DFT results

| Crystal | Symmetry | Case | Functional | Result |
|---|---|---|---|---|
| ZnSe | No. 160 | at T = 300 K | r2SCAN | 50% quantile of the κ_L-weighted phonon frequency distribution 46 cm-1; 90% quantile of the κ_L-weighted phonon frequency distribution 101 cm-1 |
| GeNb3S6 | No. 193 | - | r2SCAN | E_f -1.1 eV per atom |
| Fe2Fr3Cl9 | No. 194 | - | r2SCAN+U+rVV10 | highest phonon frequency ω_max 334 cm-1; maximum longitudinal phonon frequency at the Gamma point 333 cm-1; average phonon frequency 141 cm-1; Debye temperature from the mean lattice vibrational frequency 270 K; width of the largest phonon bandgap 34 cm-1; zero-point vibrational energy (ZPVE) 26.2 meV/atom |
| wulfenite (PbMoO4) | I41/a | holes | r2SCAN + SOC | peak thermoelectric power factor per relaxation time at 300 K 25 ×10¹⁰ W/(m K² s); peak thermoelectric power factor per relaxation time at 600 K 46 ×10¹⁰ W/(m K² s); peak thermoelectric power factor per relaxation time at 900 K 58 ×10¹⁰ W/(m K² s) |